Computed values

- W6PCl17 [C2]: r²SCAN+U+rVV10 √⟨u_a²⟩ of W at 298 K 0.113 angstrom, root-mean-square displacement of tungsten atoms along b at 298 K 0.114 angstrom, r.m.s. amplitude of thermal vibration of W along the c-axis at T = 298 K 0.113 angstrom, √⟨u_a²⟩ of P at 298 K 0.099 angstrom, root-mean-square displacement of phosphorus atoms along b at 298 K 0.107 angstrom, r.m.s. amplitude of thermal vibration of P along the c-axis at T = 298 K 0.107 angstrom